Ti4PdAg (Cmmm, #65) was studied in hybrid DFT (HSE06), where its heat of formation equals -0.27 eV per atom.
BaPtTe (P6_3/mmc, #194) was studied in hybrid DFT (HSE06) (remark: doubtful: it includes the strain energy of another functional's geometry), where its heat of formation equals -1.36 eV per atom.
Within DFT-PBEsol, BaZn2Al3 (P6/mmm) is found to have a heat of formation of -0.22 eV per atom.
HfPt2S3Se3 (P3m1) was studied in r2SCAN+D3(BJ), where its heat of formation equals -0.83 eV per atom.
Within RPA@PBEsol, Ti2CrN (R-3m, #166) (remark: doubtful: it includes the strain energy of another functional's geometry) is found to have a heat of formation of -0.77 eV per atom.
Within RPA@r2SCAN, hexagonal LiO (P6_3/mmc, #194) is found to have a heat of formation of -1.60 eV per atom. When it is measured, the formation enthalpy is -634.3 kJ/mol for Li2O2 (298 K).
Within BEEF-vdW, ordered Ga0.2Al0.8P (I-4, #82) is found to have a heat of formation of -0.61 eV per atom.
La2Ir2Ni (Immm) was studied in TM (remark: doubtful: it includes the strain energy of another functional's geometry), where its heat of formation equals -0.46 eV per atom.
Within vdW-DF-C09, LaGaGe (P6/mmm, #191) (remark: doubtful: it includes the strain energy of another functional's geometry) is found to have a heat of formation of -0.74 eV per atom.
Within DFT (r2SCAN), CsLi2SbBr6 (R-3, #148) is found to have a heat of formation of -1.50 eV per atom.
Within LAK, ScTi2Zn6 (P6/mmm, #191) (remark: doubtful: it includes the strain energy of another functional's geometry) is found to have a heat of formation of -0.21 eV per atom.
Au6Bi3Te2Se (Cm, #8) was studied in mBEEF, where its heat of formation equals -0.10 eV per atom.
Within PET-MAD-S 1.6 (machine-learned potential), Hf2Ti4CN5 (P3m1, #156) is found to have a heat of formation of -1.82 eV per atom.
Within DFT-PBEsol, Ag2H6N2IBr (Pm, #6) is found to have a heat of formation of -0.42 eV per atom.
Within DFT-PBEsol, Mo2In3Sb (Fmm2, #42) is found to have a heat of formation of 0.13 eV per atom.
Within DFT (r2SCAN), Sc2S2Se (Immm, #71) is found to have a heat of formation of -2.14 eV per atom.